| formula | symmetry | case | functional | mean relative phonon linewidth at 300 K (BTE, machine-learning potential) [%] | wave-like tunneling fraction of κL at 300 K from the Boltzmann transport equation with a machine learning potential [%] | four-phonon scattering fraction for heat-carrying phonons at 300 K (BTE, MLIP) [%] | cutoff MFP giving half of the total lattice thermal conductivity at 300 K by the BTE with a machine-learned force field [nm] |
|---|---|---|---|---|---|---|---|
| Cu5O2(AsO4)2 | P-1 | temperature: 300 | Boltzmann equation in PET-OMat, on a structure that the potential relaxed and DFT didn't | 4.90 | 18.07 | 13.5 | 32.3 |
| YMnO3 | P63cm | temperature: 300 | Boltzmann equation in PET-OMat, on a structure that the potential relaxed and DFT didn't | 2.29 | 6.29 | 4.3 | 62.3 |